Simulation summary

Crystal	System	Functional	Square root of the one-axis MSD of copper atoms at 0 K calculated with r²SCAN+U [Å]	Square root of the one-axis MSD of copper atoms at 298 K calculated with r²SCAN+U [Å]	Lowest phonon frequency among zone-center optical and cell-doubling modes (r2SCAN+U) [cm⁻¹]
CCTO (calcium copper titanium oxide)	element: Cu	harmonic phonons (r2SCAN+U, with PBEsol+U's Born charges)	0.0395	0.0684	109